{"formula": "Ag3AlGa2O6", "sg": "C2/m", "xc": "TASK", "remark": "doubtful", "hole mass (harmonic mean over directions) [m_e]": 0.770}
{"formula": "MgP2", "sg": "Pna21", "xc": "PET-OMat-S+D3(BJ) (machine-learned potential)", "remark": "without LO-TO splitting", "top optical phonon [cm-1]": 461}
{"formula": "GaAl₂N₃", "sg": "Immm, No. 71", "case": "external pressure of 2 GPa", "xc": "DFT (r2SCAN)", "lowest optical phonon at the zone centre (negative if imaginary) [cm⁻¹]": 209.4, "mean lattice thermal conductivity at 300 K [W/(m K)]": 29.05, "mean lattice thermal conductivity at 300 K with a single isotope of each element [W/(m K)]": 29.29}
{"formula": "BaCaN₁₂", "sg": "Pm, No. 6", "xc": "DFT-PBEsol", "elastic Debye temperature [K]": 270.8}
{"formula": "MgCd₂Zn₂O₅", "sg": "R3m, No. 160", "xc": "r²SCANh", "volume [Å³/atom]": 13}
{"formula": "Mg3PtAl3Ge2", "sg": "P-62m", "xc": "r²SCAN-L", "density of states within about 0.2 eV of the Fermi level [states/eV per atom]": 0.224}
{"formula": "WCoGe", "sg": "P6₃mc, No. 186", "xc": "DFT (r2SCAN)", "density of states within about 0.2 eV of the Fermi level [states/eV per atom]": 0.872, "Drude plasma energy (mean over directions) [eV]": 3.265, "Drude plasma energy (in the basal plane) [eV]": 2.706, "Drude plasma energy (along c) [eV]": 4.163, "resistivity times mean free path, ρλ (mean over directions) [10⁻¹⁶ Ω m²]": 12.14, "resistivity times mean free path, ρλ (in the basal plane) [10⁻¹⁶ Ω m²]": 14.95}
{"formula": "CaS₃ (calcium trisulfide)", "sg": "P4̄2₁m, No. 113", "xc": "DFT (r2SCAN)", "static permittivity": 20}